LAK on r²SCAN geometries run on amorphous phase of In-Ga-Zn-O with 4:1:1 cation stoichiometry, O atom (bonded to 2 In and 1 Ga; 3.51 Å from the defect) at an O vacancy (charge 0; the missing O was bonded to 2 In and 1 Ga; nearest metals In at 1.6 Å, In at 1.8 Å, Ga at 2.8 Å, In at 3.2 Å and In at 3.9 Å) (remark: such values missed their lab check; a learned potential made the glass; includes a lasting rearrangement of the glass) finished: ¹⁷O quadrupole coupling constant (C_Q) = 4.10 MHz